Computed values

When KAgCdSeS (P-1) is calculated with HSE06 hybrid DFT, the calculated band gap is 2.68 eV.
When hexagonal Mg₃Ir₂RhAl₃ (P-62m) is calculated with SG4, the calculated band gap is 0.00 eV.